Task: estimate the r²SCAN + one-dimensional multiphonon theory with HSE06 coupling result for interstitial oxygen in β-Si3N4 (net spin 1 μB at charge -1 and 0 μB at charge -2) (remark: one charge is never the lowest (negative U); the carrier changes its orbital on the way; one vibration describes it poorly; from an extrapolated curve; near or past the s-wave limit, so it only shows fast capture; such values missed their lab check badly, and real capture can be far faster).
Answer: direct multiphonon-emission cross section for valence-band hole capture at 300 K, q = -2 3.8e-14 cm²

Task: estimate the HISS + one-dimensional multiphonon theory with HSE06 coupling result for a defect pair of interstitial hydrogen and interstitial nitrogen in monoclinic HfO2 (net spin 1 μB at charge -1 and 0 μB at charge -2, in a metastable form at charge -2) (remark: one charge is never the lowest (negative U); the same atoms are lower as another defect; the host also self-traps holes; from an extrapolated curve; other routes probably dominate; near or past the s-wave limit, so it only shows fast capture; depends on where the coupling is taken; such values missed their lab check badly, and real capture can be far faster).
Answer: direct multiphonon-emission cross section for valence-band hole capture at 300 K, q = -2 4.3e-19 cm²

Task: estimate the HISS + one-dimensional multiphonon theory with HSE06 coupling result for interstitial gold in 4H-SiC (net spin 0 μB at charge +1 and 1 μB at charge 0, in a metastable form at charge +1) (remark: one charge is never the lowest (negative U); from an extrapolated curve; such values missed their lab check badly, and real capture can be far faster).
Answer: electron capture cross-section σn at 300 K via direct multiphonon emission, defect charge q = +1 before capture 1.3e-14 cm²

Q: What does HISS + one-dimensional multiphonon theory with HSE06 coupling give for interstitial scandium in diamond cubic Si (Fd-3m) (net spin 0 μB at charge +3 and 1 μB at charge +2) (remark: other routes probably dominate; such values missed their lab check badly, and real capture can be far faster)?
A: The direct multiphonon-emission cross section for valence-band hole capture at 300 K, q = +2 is 5.2e-21 cm².

Q: What does HISS + one-dimensional multiphonon theory with HSE06 coupling give for a nitrogen antisite on the aluminum site in wurtzite AlN (net spin 1 μB at charge -3 and 0 μB at charge -4, in a metastable form at charge -3) (remark: an unsure charge correction; one vibration describes it poorly; other routes probably dominate; the repulsion is overstated; such values missed their lab check badly, and real capture can be far faster)?
A: The electron capture cross-section σn at 300 K via direct multiphonon emission, defect charge q = -3 before capture is 1.6e-22 cm².

Task: estimate the HISS + one-dimensional multiphonon theory with HSE06 coupling result for osmium substituting for zirconium in monoclinic ZrO2 (net spin 3 μB at charge +1 and 2 μB at charge 0) (remark: from an extrapolated curve; other routes probably dominate; such values missed their lab check badly, and real capture can be far faster).
Answer: electron capture cross-section σn at 300 K via direct multiphonon emission, defect charge q = +1 before capture 5.9e-24 cm²

Task: estimate the DD-r²SCAN + one-dimensional multiphonon theory with HSE06 coupling result for magnesium substituting for silicon in alpha-quartz SiO2 (P3_221) (net spin 1 μB at charge +1 and 0 μB at charge 0) (remark: it has rearranged away from the named sites; the same atoms are lower as another defect; from an extrapolated curve; such values missed their lab check badly, and real capture can be far faster).
Answer: direct multiphonon-emission cross section for valence-band hole capture at 300 K, q = 0 3.9e-18 cm²

Q: What does HISS + one-dimensional multiphonon theory with HSE06 coupling give for Os on Ga's site in InGaZnO4 (P2/m) (with its cations ordered, net spin 2 μB at charge +3 and 1 μB at charge +2) (remark: the carrier changes its orbital on the way; other routes probably dominate; the repulsion is overstated; such values missed their lab check badly, and real capture can be far faster)?
A: The direct multiphonon-emission cross section for valence-band hole capture at 300 K, q = +2 is 6.1e-23 cm².

Q: What does HISS + one-dimensional multiphonon theory with HSE06 coupling give for lithium substituting for zinc in wurtzite ZnO (net spin 1 μB at charge 0 and 0 μB at charge -1) (remark: this level is far from its measurements; such values missed their lab check badly, and real capture can be far faster)?
A: The electron capture cross-section σn at 300 K via direct multiphonon emission, defect charge q = 0 before capture is 1.7e-21 cm².

Q: What does HSE06 + one-dimensional multiphonon theory give for rhodium substituting for gallium in wurtzite GaN (P6_3mc) (net spin 2 μB at charge 0 and 3 μB at charge -1) (remark: such values missed their lab check badly, and real capture can be far faster)?
A: The electron capture cross-section σn at 300 K via direct multiphonon emission, defect charge q = 0 before capture is 5e-17 cm², the electron capture cross-section σn at 150 K via direct multiphonon emission, defect charge q = 0 before capture is 4.6e-17 cm², the electron capture cross-section σn at 450 K via direct multiphonon emission, defect charge q = 0 before capture is 6.2e-17 cm², the electron capture coefficient Cn at 300 K by direct multiphonon capture, initial charge state 0 is 1.3e-09 cm³/s and the Eσ for electron capture near 300 K, initial charge state q = 0 is 0.01 eV.